Computed values

## ZnGeN2 in R3m
PBE+D3(BJ) results
lowest optical phonon at the zone centre (negative if imaginary): 120.0 cm⁻¹

## Ti2VSe3Te3 in P3m1
PBE+D3(BJ) results
remark: doubtful
lattice constant c: 18.72 Å

## ordered Sc0.5In0.5N in P3m1, No. 156
PBEsol results
electron effective mass: 0.20 m_e

## Ba2YCu5S6 in C2/m, No. 12, +0.75% (100) biaxial strain
PBE results
electron effective mass: 0.58 m_e

## Fe5Co4Ni in Cmmm, No. 65, +2.4% (001) biaxial strain
EAM (force field) results
energy relative to the unstrained cell: 4.787 meV/atom
mean in-plane stress, positive in tension: 2.920 GPa

## Al2B2N3As in Pmm2, No. 25, cell parameters taken from Al2B2N3P
LDA results
electron effective mass: 0.31 m_e

## InGaAlN3 in Cc, No. 9
PBEsol results
remark: doubtful
hole mass (harmonic mean over directions): 0.415 m_e

## HfVS4, isolated sheet
PBEsol results
density of states within about 0.2 eV of the Fermi level: 0.469 states/eV per atom
spin polarisation near the Fermi level: 80.33 %
largest spin moment on one atom: 0.962 μB

## VIrSi2 in Pmc21, -3% biaxial strain in the (001) plane, other dimensions held
r2SCAN results
density of states within about 0.2 eV of the Fermi level: 0.406 states/eV per atom
mean in-plane stress, positive in tension: -18.06 GPa

## 18R-zinc sulfide in R3m, No. 160, -0.5% [0001] uniaxial strain
WC results
hole mass (harmonic mean over directions): 0.399 m_e
lab value: unstrained ZnS (phase not stated): hole mass = 0.57 m_e (average weighted mass)

## AlMoCo6 in P-6m2, No. 187, -1.6% (11-20) biaxial strain
PBE results
density of states within about 0.2 eV of the Fermi level: 1.178 states/eV per atom
spin polarisation near the Fermi level: -53.57 %
largest spin moment on one atom: 1.076 μB
mean in-plane stress, positive in tension: -5.490 GPa

## ScSbTe3, isolated sheet
PBEsol results
remark: doubtful
ionization potential: 4.50 eV

## PtAgCuIn in Pmmm, No. 47, cell parameters taken from PtAgCuAl
PBE results
computed band gap: 0.00 eV

## Ti4Co7Al6 in Im-3m
PBEsol results
density of states within about 0.4 eV of the Fermi level: 0.971 states/eV per atom
largest spin moment on one atom: 0.450 μB

## GaAlO3 in R32, +1% biaxial strain in the (0001) plane
MACE-MPA-0 (machine-learned potential) results
energy relative to the unstrained cell: 2.834 meV/atom
mean in-plane stress, positive in tension: 4.798 GPa

## Ta2NbC3 in P-62c, No. 190, cell parameters taken from Ta2NbN3
vdW-DF results
density of states within about 0.4 eV of the Fermi level: 0.558 states/eV per atom